First-principles data

Task: estimate the DFT-r2SCAN result for substitutional scandium on the hafnium site neighboring substitutional scandium on the hafnium site in ferroelectric orthorhombic HfO₂.
Answer: pairing energy (energy released on pairing) for Sc_Hf (q = 0) + Sc_Hf (q = 0) → (Sc_Hf-Sc_Hf) (q = 0) 0.61 eV and pairing energy (energy released on pairing) for Sc_Hf (q = -1) + Sc_Hf (q = -1) → (Sc_Hf-Sc_Hf) (q = -2) -0.16 eV